Calculated properties

Task: estimate the LDA result for a 2D sheet of WMoSe4 (under an in-plane biaxial strain of +2%).
Answer: ionization energy 5.39 eV

Q: What does HSE06 give for a sheet of InGaS2 (remark: doubtful)?
A: The ionization energy is 7.09 eV.

Q: What does PW91 give for a 2D sheet of GaS?
A: The ionization energy is 6.34 eV.

Q: What does PBEsol give for a sheet of WMoS2Te2 (remark: doubtful)?
A: The ionization energy is 4.46 eV.

Task: estimate the PBEsol+D3 result for a 2D sheet of As2S3 (uniaxial strain ε_yy = +1%, y in-plane and ⊥ shortest lattice vector).
Answer: ionization energy 5.54 eV

Task: estimate the r2SCAN result for a 2D sheet of ZrSeTe (remark: doubtful).
Answer: ionization energy 6.04 eV

Task: estimate the PBE result for a 2D sheet of SnCdSSe (constrained to the SnGeSSe lattice) (remark: doubtful).
Answer: ionization energy 4.09 eV

Task: estimate the PBE result for a 2D sheet of CaH4MgO4 (constrained to the CaH4CdO4 lattice).
Answer: ionization energy 4.78 eV

Task: estimate the HSE06@PBE result for a 2D sheet of ZrSnN2Cl2.
Answer: ionization energy 7.80 eV

Q: What does PBE give for a sheet of Ga3Te2Se (+1.5% biaxial strain in its plane) (remark: doubtful)?
A: The ionization energy is 5.32 eV.

Q: What does HSE06@PBE give for a 2D sheet of GeBi2Te4 (under an in-plane biaxial strain of -0.8%) (remark: doubtful)?
A: The ionization energy is 5.29 eV.

Q: What does PBE give for a sheet of MgSnS2 (remark: doubtful)?
A: The ionization energy is 6.17 eV.

Task: estimate the RPBE result for a 2D sheet of CaPb3I8.
Answer: ionization energy 6.57 eV

Task: estimate the HSE03 result for a sheet of InGaTe2 (remark: doubtful).
Answer: ionization energy 5.61 eV

Task: estimate the PBE result for a 2D sheet of InSe (uniaxial strain ε_yy = -1.2%, y in-plane and ⊥ shortest lattice vector).
Answer: ionization energy 5.97 eV

Task: estimate the PBEsol result for a 2D sheet of HfZrSnSe6 (under an in-plane biaxial strain of +1.5%).
Answer: ionization energy 5.87 eV

Task: estimate the PBE result for a 2D sheet of ZnAl2Se4 (constrained to the ZnAl2S4 lattice).
Answer: ionization energy 4.16 eV

Task: estimate the PBE+D3 result for a sheet of BiSbTe3 (+3% biaxial strain in its plane).
Answer: ionization energy 5.41 eV

Q: What does r2SCAN give for a 2D sheet of AgBiPCl (remark: doubtful)?
A: The ionization energy is 4.09 eV.

Q: What does HSE06@PBE give for a 2D sheet of AsSbSTe2 (under an in-plane biaxial strain of +1.5%) (remark: doubtful)?
A: The ionization energy is 6.05 eV.

Q: What does PBEsol give for a 2D sheet of MoSe2?
A: The ionization energy is 5.35 eV.

Task: estimate the PBEsol result for a 2D sheet of NaSbBr4.
Answer: ionization energy 6.69 eV

Q: What does PBE0@PBE give for a 2D sheet of WSSe (remark: doubtful)?
A: The ionization energy is 6.40 eV.

Task: estimate the HSE06@PBE result for a 2D sheet of NbS2Br2.
Answer: ionization energy 5.98 eV